Tutton salt Rb2Mn(SO4)2·6H2O(10-2) surface, H-terminated, with H and H beneath, from the bulk band edges by r²SCAN+U -> electron affinity 0.89 eV
SrRh2O4(001) surface (space group Pmmn), terminated by half a plane of Rh, with Sr beneath by r2SCAN -> work function 4.07 eV
ZnPdF6 (space group R-3), oxygen atom occupying a fluorine lattice site by r²SCAN with HSE06 band edges (remark: further charges may be stable) -> unpaired electrons (charge +1) 2, unpaired electrons (charge 0) 1
ordered Mg0.75Zn0.25O(01-18) surface (space group R-3m), Mg3ZnO4-terminated, with Mg3ZnO4 beneath by r2SCAN -> outer atoms move out from slab middle (O) 0.02 Å, outer atoms move out from slab middle (Mg) -0.03 Å, outer atoms move out from slab middle (Zn) -0.01 Å
Ag2BiO3 (space group Pnn2), nitrogen atom occupying an oxygen lattice site, direct coordinates 0.2 0.82 0.82, Wyckoff symbol 4c by r²SCAN with HSE06 band edges -> transition level above valence band (+3/+2) 0.17 eV, transition level below conduction band (+3/+2) 1.41 eV, transition level above valence band (+2/-1) 0.50 eV, transition level below conduction band (+2/-1) 1.08 eV
C10H8CoN8O2(100) surface (space group P-1), O2H2-terminated, with H beneath, from the bulk band edges by HSE06 -> ionization potential 5.89 eV
antifluorite K2PtCl6(331) surface, terminated by 2 Cl (out of KCl3), with KCl (out of KCl3) and Pt beneath by r²SCAN+rVV10 -> surface energy 0.22 J/m²
wurtzite GaN (space group P6_3mc), defect pair of a phosphorus atom occupying a nitrogen lattice site and a calcium atom occupying a gallium lattice site by HSE06 (remark: Ca_Ga–P_N(+5) can rearrange into a lower defect; Ca_Ga–P_N(+5) may not be converged; Ca_Ga–P_N can rearrange into a lower defect) -> metastable transition level above valence band (+5/+4) 0.74 eV, metastable transition level below conduction band (+5/+4) 2.46 eV
bixbyite In2O3 (space group Ia-3), zinc atom occupying an indium lattice site by HSE06 (remark: shallow levels aren't counted) -> lowest stable charge -1 e
CoPd2Pt2(001) surface (space group I4/mmm), Pd-terminated, with Pt beneath by r2SCAN -> work function 5.09 eV
La4AlSi3(001) surface (space group Pmm2), La-terminated, with Si, Si, La and La beneath by r2SCAN -> work function 2.20 eV
(GaxAl1−x)2O3 (x = 0.625) (space group R-3c), chemically disordered alloy by r2SCAN -> energy of formation -2.52 eV per atom
Y4AlN3 (space group P63/mmc), (0001) surface, ending in Al over Y by r2SCAN -> work function 4.44 eV
Li2Y5In9 (space group P4/nmm) by r2SCAN -> energy of formation -0.58 eV per atom
Al4SnO7(110) surface (space group Pmn2_1), Al-terminated, with O beneath by r2SCAN -> surface energy 1.23 J/m²
MgTe2O5(010) surface (space group Pbcn), MgO3-terminated, with 2 Te beneath, from the bulk band edges by HSE06 -> electron affinity 3.15 eV
PtB (space group I4/mmm), (112) surface, ending in B over 2 Pt by r2SCAN -> surface energy 1.73 J/m²
monoclinic HfO2 (space group P21/c), Lu on Hf's site next to W on Hf's site by HSE06 (remark: some electrons of W_Hf(-3) may be the host's own) -> binding energy (positive if they attract) (Fermi level at the conduction band's bottom) -0.56 eV
Co2ScSnO6 (space group R3), (11-20) surface, ending in 2 O over O, from the bulk band edges by r²SCAN+U -> electron affinity 4.52 eV
HfSeS (space group C2/m) by r²SCAN+rVV10 -> exfoliation energy 15.8 meV/Å², exfoliation energy 62 meV/atom, exfoliation energy from a better stacking 17.7 meV/Å²
BaGeOF4 (space group Pbcm), N on O's site by r²SCAN with HSE06 band edges -> emission width at 300 K (electron capture at charge 0) 0.75 eV
CaSiTeO6(0001) surface (space group P312), terminated by half a plane of Ca, with 3 O beneath by r2SCAN -> outer atoms move out from slab middle (Ca) -0.46 Å
ordered BeSn0.5Ge0.5P2 (space group I-4), self-localized electron by r2SCAN (remark: no self-trapped carrier was found) -> trapping energy 0.00 eV
CaZn2Si2 (space group I4/mmm), (101) surface, ending in half a plane of Ca over Zn by r2SCAN -> surface energy 0.90 J/m²